Simulation summary

crystal  symmetry  case  method  remark  CBM depth below vacuum [eV]
monoclinic Ga2V2O7  C2/m  (110) facet, 4.9 Å thick  DFT-r2SCAN  -  4.90
TiS3  -  neutral S antisite on the Ti site (STi) in a sheet, 32-site supercell  HSE12s  doubtful  5.01